Ni3Ga (P63/mmc) by r2SCAN -> volume per atom 11 Å^3/atom
RbAl2Ge2 (No. 164) by r2SCAN -> elastic shear modulus 13 GPa, Young's modulus 35 GPa
Na2Rh12Sb7 (No. 174) by r2SCAN -> B0 143 GPa
Zr2MnFe3 (No. 194), (20-23) surface plane by r2SCAN -> γ_surf 2.4 J m⁻²